Calculations on VO(OH)₃⁺ → O⁺ + V(OH)₃ in the gas phase with ωB97M-V//ωB97X-D3(BJ) (remark: not checked against measurements; unsure, as CCSD(T) disagrees) yield a dissociation energy D_0 of 8.42 eV. Calculations on loss of NSi₂H₆ from gas-phase InCl₂(NSi₂H₆)⁺ to form InCl₂⁺ with ωB97M-V//ωB97X-D3(BJ) (remark: not checked against measurements; the ion is at best metastable) yield a dissociation energy D_0 of 2.16 eV. With ωB97M-V//ωB97X-D3(BJ), we obtain for the gas-phase dissociation BH2(NMe3)⁺ → BH(NMe3)⁺ + H (remark: not checked against measurements) a dissociation energy D_0 of 4.72 eV. With ωB97M-V//ωB97X-D3(BJ), we obtain for GeO(OH)⁺ → O⁺ + Ge(OH) in the gas phase (remark: not checked against measurements) a dissociation energy D_0 of 8.41 eV. Calculations on the gas-phase dissociation SiHEt2⁻ → SiEt2 + H⁻ with ωB97M-V//ωB97X-D3(BJ) (remark: not checked against measurements) yield a dissociation energy D_0 of 3.02 eV. With ωB97M-V//ωB97X-D3(BJ), we obtain for the gas-phase dissociation Ru(allyl)I⁺ → RuI⁺ + allyl (remark: not checked against measurements; a ground state's spin is unsure) a dissociation energy D_0 of 3.10 eV. Calculations on the gas-phase dissociation NMe2⁺ → MeN=CH2⁺ + H (parent molecule: dimethylaminyl radical) with ωB97M-V//ωB97X-D3(BJ) (remark: not checked against measurements; a ground state's spin is unsure; the ion is taken intact, though it has a lower isomer) yield a dissociation energy D_0 of 1.62 eV. Calculations on the gas-phase dissociation TaEtCl2⁺ (rearranged) → TaEtCl + Cl⁺ with ωB97M-V//ωB97X-D3(BJ) (remark: not checked against measurements; a ground state's spin is unsure) yield a dissociation energy D_0 of 10.99 eV.